We ran HSE03 on VRu2Zn (P4/mmm) (-1% uniaxial strain along [110]) (remark: without LO-TO splitting) and found that its highest-frequency Γ mode without LO–TO splitting is 297 cm⁻¹.
When Sc2AlN3 (Immm) (-1.5% uniaxial strain along [001]) is calculated with DFT (PBEsol) (remark: without LO-TO splitting), the highest-frequency Γ mode without LO–TO splitting is 637 cm⁻¹.
We ran DFT (PBEsol) on Pt5Ga (Cmmm) (remark: without LO-TO splitting) and found that its highest-frequency Γ mode without LO–TO splitting is 193 cm⁻¹.
When MoCl6 (R-3) (at 8 GPa) is calculated with r2SCAN+rVV10 (remark: without LO-TO splitting), the highest-frequency Γ mode without LO–TO splitting is 425 cm⁻¹.
We ran hybrid DFT (HSE06) on BaPb2 (P-3m1) (remark: without LO-TO splitting) and found that its highest-frequency Γ mode without LO–TO splitting is 108 cm⁻¹.
We ran DFT (PBEsol) on Pd3GeSi2 (P4/mmm) (remark: without LO-TO splitting) and found that its highest-frequency Γ mode without LO–TO splitting is 310 cm⁻¹.
We ran hybrid DFT (HSE06) on RuSn2 (I4/mcm) (+2% biaxial strain in the (110) plane) (remark: without LO-TO splitting) and found that its highest-frequency Γ mode without LO–TO splitting is 222 cm⁻¹.
We ran MACE-MPA-0 (machine-learned potential) on ScCdAu4 (F-43m) (remark: without LO-TO splitting) and found that its highest-frequency Γ mode without LO–TO splitting is 213 cm⁻¹.
When VCrW (I4mm) is calculated with SevenNet-l3i5 (machine-learned potential) (remark: without LO-TO splitting), the highest-frequency Γ mode without LO–TO splitting is 256 cm⁻¹.
When chalcopyrite MgGeP2 (+2% biaxial strain in the (100) plane) is calculated with DFT (r2SCAN) (remark: without LO-TO splitting), the highest-frequency Γ mode without LO–TO splitting is 380 cm⁻¹.
When TlIn3H4S4 (P1) is calculated with r2SCAN+D3(BJ) (remark: without LO-TO splitting), the highest-frequency Γ mode without LO–TO splitting is 4362 cm⁻¹.
When HfPd6Zn (P4/mmm) (-0.75% biaxial strain in the (001) plane) is calculated with DFT (r2SCAN) (remark: without LO-TO splitting), the highest-frequency Γ mode without LO–TO splitting is 208 cm⁻¹.